Simulation summary

ordered SrPt$_2$Sn$_{0.5}$Ge$_{0.5}$Si (#115), 1/1 superlattice
functional: PET-MAD-S 1.6 (machine-learned potential)
θ$_D$^el: 226.2 K

MoPdPt (#65), 1/1 superlattice
functional: DFT-HSE06
θ$_D$^el: 375.2 K

Ta$_2$Nb$_2$Mn$_3$Fe (#25), 2/2 superlattice
functional: PET-OMat-S (machine-learned potential)
θ$_D$^el: 386.2 K

Ti2Pt (I4/mmm)
functional: DFT-PBEsol
θ$_D$^el: 369.8 K

Mg2TiVIr2Zn2 (P-4m2), 1 + 1 superlattice
functional: DFT (LDA)
θ$_D$^el: 320.4 K

TaFe2Ni2Zn (Imm2), 1 + 1 superlattice
functional: DFT-PBEsol
θ$_D$^el: 402.2 K

La$_2$Pt$_2$CuAuZn$_4$ (#115), 1/1 superlattice
functional: PET-OMAD-S (machine-learned potential)
remark: doubtful: it relaxed to a cell whose proportions differ from the given one's by over 8%
θ$_D$^el: 151.6 K

OsRuAl$_4$ (#26), 1/1 superlattice
functional: PET-MAD-S 1.6 (machine-learned potential)
θ$_D$^el: 494.3 K

Zr$_3$Ta$_3$AlIr (#146), 1/1 superlattice
functional: MACE-MPA-0 (machine-learned potential)
θ$_D$^el: 266.8 K

ordered Si$_{0.5}$Sn$_{0.25}$Ge$_{0.25}$ (#115), 1/1 superlattice
functional: DFT-r2SCAN
θ$_D$^el: 394.1 K

HfTiW4N2 (P4mm), 1 + 1 superlattice
functional: MACE-MPA-0 (machine-learned potential)
θ$_D$^el: 389.7 K

ThPbS$_3$ (#11)
functional: MACE-MPA-0+D3(BJ) (machine-learned potential)
θ$_D$^el: 225.0 K